Simulation summary

compound; theory; calculated minimum vertical band gap [eV]
K2NiF4-type Rb2MgF4; r2SCAN+D3(BJ); 7.578